r²SCAN+U shifted to the HSE06 gap predicts that La2CoGaO6 (space group R-3) has an ordinary refractive index at 589 nm of 2.29 and a refractive index along the c axis at 589 nm of 2.25.

r²SCAN+rVV10 shifted to the HSE06 gap predicts that ordered TlTe0.5S1.5 (space group Pnma) has a refractive index n_a at 589 nm of 3.53, a refractive index along the b axis at 589 nm of 4.00 and a refractive index along the c axis at 589 nm of 3.64.

r²SCAN+U+rVV10 shifted to the HSE06 gap gives CsVSbI6 (space group P312) an ordinary refractive index at 589 nm of 2.39 and a refractive index along the c axis at 589 nm of 2.25.

r²SCAN shifted to the HSE06 gap gives BiCuSCl2 (space group Cmcm) a refractive index n_a at 589 nm of 3.16, a refractive index along the b axis at 589 nm of 2.96 and a refractive index along the c axis at 589 nm of 2.81.

r²SCAN shifted to the HSE06 gap gives AgAsS2 (space group C2/c) a refractive index along the b axis at 589 nm of 3.21, a 589 nm refractive index along an indicatrix axis inclined at 10° to a of 3.35 and a refractive index at 589 nm at 22° to the c axis of 5.73. Measurements on AgAsS2 (trechmannite, R-3) find a refractive index of 2.6 (single crystal, at 589 nm, in the basal plane).

r²SCAN shifted to the HSE06 gap gives TlGdW2O8 (space group C2/c) a 589 nm refractive index along an indicatrix axis inclined at 64° to a of 2.27, a refractive index at 589 nm at 24° to the c axis of 2.29 and a refractive index along the b axis at 589 nm of 2.34.

r²SCAN+rVV10 shifted to the HSE06 gap gives K2PmInCl6 (space group R3) an ordinary refractive index at 589 nm of 1.78 and a refractive index along the c axis at 589 nm of 1.77.

r²SCAN shifted to the HSE06 gap gives Na2SiAs2 (space group Ibam) a refractive index n_a at 589 nm of 3.04, a refractive index along the b axis at 589 nm of 3.06 and a refractive index along the c axis at 589 nm of 3.58.

r²SCAN+rVV10 shifted to the HSE06 gap gives C10H8AgN3O2 (space group P2/c) a 589 nm refractive index along an indicatrix axis inclined at 23° to a of 1.75, a refractive index along the b axis at 589 nm of 1.90 and a refractive index at 589 nm at 42° to the c axis of 2.07.

r²SCAN+U+rVV10 shifted to the HSE06 gap predicts that NaMnBr5 (space group P-1) has a refractive index at 589 nm at 48° to the c axis of 1.32, a real part of the refractive index at 589 nm with the electric field 33° off the b axis of 1.54 and a refractive index at 589 nm at 45° to the c axis of 1.80.

r²SCAN+U shifted to the HSE06 gap predicts that Ca2TaVO6 (space group P-1) has a refractive index at 589 nm at 21° to the c axis of 2.11, a 589 nm refractive index along an indicatrix axis inclined at 49° to a of 2.14 and a 589 nm refractive index along an indicatrix axis inclined at 43° to a of 2.17.

r²SCAN shifted to the HSE06 gap gives CuInS2 (space group R3m) an ordinary refractive index at 589 nm of 3.12 and a refractive index along the c axis at 589 nm of 3.09. Experiment gives CuInS2 (I-42d) a refractive index of 2.6195 (at 1600 nm, in the basal plane, 298 K) and a refractive index of 2.5918 (at 2000 nm, along c).

r²SCAN+U shifted to the HSE06 gap gives Y2CoTiO6 (space group P2_1/c) a refractive index at 589 nm at 19° to the c axis of 2.17, a 589 nm refractive index along an indicatrix axis inclined at 15° to a of 2.22 and a refractive index along the b axis at 589 nm of 2.24.

r²SCAN+rVV10 shifted to the HSE06 gap predicts that RbLiPaCl6 (space group P-31c) has an ordinary refractive index at 589 nm of 1.64 and a refractive index along the c axis at 589 nm of 1.63.

r²SCAN+rVV10 shifted to the HSE06 gap gives Ca4SbAsI2 (space group P2/m) a refractive index at 589 nm approximately along c* of 2.71, a refractive index along the b axis at 589 nm of 2.85 and a 589 nm refractive index along an indicatrix axis inclined at 4° to a of 2.85.

r²SCAN shifted to the HSE06 gap gives CsPbCuF6 (space group Imma) a refractive index n_a at 589 nm of 2.29, a refractive index along the b axis at 589 nm of 1.88 and a refractive index along the c axis at 589 nm of 2.17.

r²SCAN shifted to the HSE06 gap gives RbBa2SbO5 (space group Immm) a refractive index n_a at 589 nm of 1.90, a refractive index along the b axis at 589 nm of 1.88 and a refractive index along the c axis at 589 nm of 1.92.

r²SCAN+rVV10 shifted to the HSE06 gap predicts that YAg3Cl6 (space group R-3) has an ordinary refractive index at 589 nm of 1.94 and a refractive index along the c axis at 589 nm of 1.93.

r²SCAN shifted to the HSE06 gap predicts that KTlO2 (space group R-3m) has an ordinary refractive index at 589 nm of 2.29 and a refractive index along the c axis at 589 nm of 2.12.

r²SCAN+U shifted to the HSE06 gap predicts that Mn2CrO4 (space group P-1) has a 589 nm refractive index along an indicatrix axis inclined at 42° to a of 2.23, a real part of the refractive index at 589 nm with the electric field 43° off the b axis of 2.27 and a refractive index at 589 nm at 35° to the c axis of 2.37.

r²SCAN shifted to the HSE06 gap predicts that LiMnP (space group P4/nmm) has an ordinary refractive index at 589 nm of 3.97 and a refractive index along the c axis at 589 nm of 3.41.

r²SCAN shifted to the HSE06 gap gives PuTcF7 (space group P21) a refractive index at 589 nm approximately along c* of 1.87, a refractive index along the b axis at 589 nm of 2.04 and a 589 nm refractive index along an indicatrix axis inclined at 7° to a of 2.10.

r²SCAN shifted to the HSE06 gap + SOC predicts that Cs2Pb2Cl5F (space group Amm2) has a refractive index n_a at 589 nm of 2.22, a refractive index along the b axis at 589 nm of 1.93 and a refractive index along the c axis at 589 nm of 2.15.

r²SCAN shifted to the HSE06 gap gives Cs3(AsF6)F (space group P4/mbm) an ordinary refractive index at 589 nm of 1.45 and a refractive index along the c axis at 589 nm of 1.53.